SOGGA predicts that In8N3As5 (I-4m2) has a density of states within about 0.4 eV of the Fermi energy of 0.243 states/eV per atom.

PBEsol predicts that a neutral missing gold atom (next to 1 Au and 7 In) in monoclinic Au₃In₄ (No. 12) (28-atom simulation cell) has a density of states within about 0.4 eV of the Fermi energy of 0.397 states/eV per atom.